DFT results

Rh3PtNi2Al6 in P4mm by r²SCAN+rVV10 => formation energy per atom -0.95 eV atom⁻¹
WCo2Al in P4/mmm by DFT-LDA => formation energy per atom -0.38 eV atom⁻¹
Pd4PbSi in Pmmn by DFT (r2SCAN) (remark: doubtful: it includes the strain energy of another functional's geometry) => formation energy per atom -0.37 eV atom⁻¹
Sr2TiPbO6 in P4/mmm by DFT-LDA => formation energy per atom -2.86 eV atom⁻¹
HfMoTe4 in Pmn21 by r²SCAN+rVV10 (remark: doubtful: it includes the strain energy of another functional's geometry) => formation energy per atom -0.45 eV atom⁻¹
CoPdSi2Ge2 in R-3m by DFT (PBEsol) => formation energy per atom -0.34 eV atom⁻¹
Zn8S7Se in P3m1 by DFT (PBE) (remark: doubtful: it includes the strain energy of another functional's geometry) => formation energy per atom -0.75 eV atom⁻¹
TiTaRu2Si4 in P2/m by DFT (r2SCAN) (remark: doubtful: it includes the strain energy of another functional's geometry) => formation energy per atom -0.50 eV atom⁻¹